formula & system & method & remark & result \\
\hline
clean Si(001)-2×1 & reaction PH3(g) → PH2* + H* (dissociative adsorption; PH2 goes to the Si atom and H to the Sb atom) at the two atoms of one dimer (bare Si and bare Sb), 2.36 nm² cell & rev-vdW-DF2//r2SCAN+rVV10 & r2SCAN+rVV10 missed its lab check on barriers & apparent barrier referenced to separated reactants 0.24 eV; ΔE‡_rev 0.77 eV \\
a-Si$_{3}$N$_{4}$ with 4.3 NH$_{2}$/nm² and 4.3 NH/nm² & reaction [C5H7O2]* + Mo(MeCp)(CO)2(NO) → [C5H7O2]Mo(MeCp)(CO)(NO)* + CO (Mo(MeCp)(CO)2(NO) = dicarbonyl(methylcyclopentadienyl)(nitrosyl)molybdenum) at a full inhibitor layer of acetylacetone (enol) (bound by Hacac + NH2* → C5H7O2* + NH3; 3.4 per nm²), less one molecule per cell,, 1.16 nm² periodic slab model & r2SCAN+rVV10 & not checked against measurements; an unconfirmed saddle; its edge-sharing tetrahedra may be unusually reactive; one patch of a glass that a learned potential made; the slab has a lower form & transition-state energy referenced to the reactants at infinite separation 0.86 eV; activation barrier from the adsorbed state 1.68 eV \\